| Crystal | Space group | System | Functional | Remark | Ionization potential (IP) [eV] | expt. |
|---|---|---|---|---|---|---|
| NaCl-type sodium hydride | - | (110)-oriented surface, 8.5 Å film | HSE06 | - | 4.73 | - |
| MgSiN2 (magnesium silicon nitride) | P3m1, #156 | (11-20)-oriented surface, 7.8 Å film | HSE06@PBE | - | 5.74 | - |
| zinc-blende boron phosphide | F-43m, #216 | (110)-oriented surface, 9.5 Å film | LDA | - | 5.72 | - |
| Bi3SbS2Te4 | Cm, #8 | 2D slab, 2 layers | PBEsol+D3(BJ) | doubtful | 4.77 | - |
| Hg2ZnSeTe2 | I-4m2, #119 | (100)-oriented surface, 4.5 Å film | PBE | - | 5.18 | - |
| HfZrO4 | I41/a | (110) surface, 7.2 Å film | HSE06@PBE | - | 7.16 | - |
| rutile tin dioxide | P42/mnm, #136 | (001)-oriented surface, 6.4 Å film | PBEsol | - | 6.94 | SnO2 (P42/mnm): ionisation energy 7.9 eV |
| Ge2N2O | Cmc21 | (010) surface, 5.8 Å film | PBEsol | - | 6.46 | - |
| AlAs (aluminum arsenide) | - | (110)-oriented surface, 16.2 Å film | HSE06 | - | 5.80 | AlAs (F-43m): ionisation energy 6 eV |
| BiSbSTe2 | R3m, #160 | 2D slab, 3 layers | PBE+D3(BJ) | doubtful | 4.07 | - |
| ScN (scandium nitride) | - | (001)-oriented film, about 11 Å thick, with In for the outermost Sc | PBEsol | - | 4.15 | - |
| Cd2ZnS2Se | I-4m2, #119 | (100)-oriented surface, 6.1 Å film | HSE06@PBE | - | 6.21 | - |
| MgHgZnTe3 | P3m1, #156 | (11-20)-oriented surface, 9.0 Å film | PBE | - | 5.28 | - |
| In2AlAs2Sb | Imm2 | (100) surface, 6.5 Å film | HSE06+D3(BJ) | - | 5.27 | - |
| In3PSb2 | Imm2, #44 | (010)-oriented surface, 20.1 Å film | LDA | - | 4.67 | - |
| ordered Sc0.5Al0.5N | P3m1, #156 | (11-20)-oriented surface, 6.7 Å film | PBEsol | - | 4.45 | - |
| α-arsenic telluride | - | (100)-oriented surface, 20.9 Å film | HSE06@PBE | - | 5.05 | - |
| CsKF2 | P4/mmm | (110) surface, 5.8 Å film | RPBE | - | 5.02 | - |
| ordered W0.5Mo0.5Se2 | Pm, #6 | 2D slab, 2 layers | LDA | doubtful | 5.27 | - |
| ZnTe (zinc telluride) | - | (10-10)-oriented film, about 7 Å thick, with Se for the outermost Te | PBEsol | - | 5.71 | - |
| ordered Cd0.5Hg0.5Te | P3m1, #156 | (11-20)-oriented surface, 4.5 Å film | optB88-vdW | - | 5.40 | - |
| Ge3Bi3SbAs2Se12 | - | 2D slab | HSE06 | doubtful | 5.03 | - |
| HfSn2S4Se2 | - | neutral Sn vacancy (next to 3 S and 3 Se) in a sheet, 27-atom cell | HSE06 | doubtful | 6.54 | - |
| Al4BSb5 | Imm2, #44 | (100)-oriented surface, 8.4 Å film | PBE | - | 4.80 | - |